crystal  symmetry  method  remark  result
Cu2ScGaO4  P-3m1  r²SCAN with spin–orbit coupling  The undoped crystal's own electrons and holes change the coefficient by 10 μV/K or more up to 10¹⁸ per cm³ at 900 K, and the second set's often at heavier doping and lower temperature too. Those values hang on the gap, and on giving electrons and holes the same relaxation time. r2SCAN usually makes a gap too narrow. HSE06 gives these bands a gap of 2.50 eV  intrinsic thermopower at 900 K with a scattering rate proportional to the density of states -723 μV/K
Ca2MgBiN  P4/mmm  r²SCAN with spin–orbit coupling  The undoped crystal's own electrons and holes change the coefficient by 10 μV/K or more up to 10²⁰ per cm³ at 300 K, up to 10²⁰ at 600 K and up to 10²⁰ at 900 K, and the second set's often at heavier doping and lower temperature too. Those values hang on the overlap, and on giving electrons and holes the same relaxation time. r2SCAN can close a real gap. HSE06 gives these bands no gap  intrinsic thermopower at 300 K with a scattering rate proportional to the density of states -70 μV/K; intrinsic thermopower at 600 K with a scattering rate proportional to the density of states -42 μV/K; intrinsic thermopower at 900 K with a scattering rate proportional to the density of states -23 μV/K
W3MoSe4S4  P3m1  HSE06 with spin–orbit coupling  -  intrinsic thermopower at 600 K with a scattering rate proportional to the density of states 163 μV/K; intrinsic thermopower at 900 K with a scattering rate proportional to the density of states 58 μV/K
diindium pentatelluride  I4/m, #87  r²SCAN with spin–orbit coupling  The undoped crystal's own electrons and holes change the coefficient by 10 μV/K or more up to 10¹⁸ per cm³ at 900 K, and the second set's often at heavier doping and lower temperature too. Those values hang on the gap, and on giving electrons and holes the same relaxation time. r2SCAN usually makes a gap too narrow. HSE06 gives these bands a gap of 1.45 eV  intrinsic thermopower at 600 K with a scattering rate proportional to the density of states -749 μV/K; intrinsic thermopower at 900 K with a scattering rate proportional to the density of states -486 μV/K